Computed values

## orthorhombic ordered Cu₂Se₂.₅S₀.₅ (100) [Pmmn]
r2SCAN results
surface energy per unit area: 0.28 J/m^2

## orthorhombic CuSeY₂ [Cmcm]
r2SCAN results
r2SCAN λ⟨ω²⟩ with spin-orbit correction where applied: 71 meV²
r2SCAN logarithmically averaged phonon energy ħω_log, with the spin-orbit coupling correction if any: 12.1 meV

## chalcopyrite CuGaSe₂, temperature: 300, mass of: Se, mass: 127.6
Boltzmann equation in r²SCAN, with Se's mass set to 127.6 results
wave-like tunneling fraction of the lattice thermal conductivity at 300 K from the Boltzmann transport equation in r2SCAN with the mass of one element altered: 1.37 %
r2SCAN BTE 4ph share of heat-carrying phonon scattering at T = 300 K with mass substitution on one element: 17.7 %
mean free path Λ50 at which the normalized cumulative κ_lat reaches 0.5 (r²SCAN BTE, one element's mass modified, T = 300 K): 133.8 nm
κph,a (300 K, r2SCAN BTE, modified mass for one atomic species): 9.01 W m⁻¹ K⁻¹
phonon thermal conductivity along the b axis at T = 300 K from r²SCAN Boltzmann transport calculations with the mass of one atomic species modified: 9.01 W m⁻¹ K⁻¹
c-axis lattice thermal conductivity at 300 K from the Boltzmann transport equation in r2SCAN with the atomic mass of one element altered: 9.48 W m⁻¹ K⁻¹

## AcAlO3 [Pm-3m]
a thermal average over PBEsol's bands (fitted to HSE06's, with spin-orbit coupling) results
n-type conductivity effective mass from HSE06 bands: 0.437 m0